Simulation summary

Compound & Symmetry & Case & Method & Result \\
\hline
Ba$_{2}$TaOsO$_{6}$ & P4/mmm & - & rSCAN & electronic density of states near the Fermi level (within about 0.2 eV) 0.398 states/eV per atom \\
ZrSnTe$_{4}$ & - & 2D slab & DFT-r2SCAN & electronic density of states near the Fermi level (within about 0.2 eV) 0.253 states/eV per atom \\
FeCrGe & P6$_{3}$/mmc & - & DFT-PBEsol & electronic density of states near the Fermi level (within about 0.2 eV) 0.840 states/eV per atom; spin polarization around the Fermi energy 19.30 %; highest spin moment of any atom 2.015 Bohr magnetons \\
IrAgCu$_{4}$ & Pm & - & DFT-PBEsol & electronic density of states near the Fermi level (within about 0.2 eV) 0.551 states/eV per atom \\